Formula & Case & Theory & Remark & Result \\
\hline
a-InGaZnO (In:Ga:Zn = 1:4:1) with one O atom replaced by N & on a threefold-coordinated O site with Ga neighbors at 1.88, 1.89 and 2.00 Å in the pristine host & HSE06 & a learned potential made the glass; not checked against measurements, and a related check on crystals missed; a single hole may be bound too weakly; one site in one model; may include the glass's own relaxation; includes a lasting rearrangement of the glass & (+1/0) defect level below the bottom of the conduction band 1.32 eV; (+1/0) defect level above the top of the valence band 1.70 eV \\
molecule of O2 occupying an interstice of an amorphous InGaZnO4 network quenched at 270 kelvin per picosecond & at the edge of a void, where it stays an S = 1 O2 molecule at net charge 0, one O with no metal neighbor and the other attached to In at 2.52 Å & HSE06 & a learned potential made the glass; not checked against measurements, and a related check on crystals missed; one site in one model & (0/-2) defect level below the bottom of the conduction band 0.42 eV; (0/-1) defect level below the bottom of the conduction band 0.68 eV; (-1/-2) defect level below the bottom of the conduction band 0.16 eV \\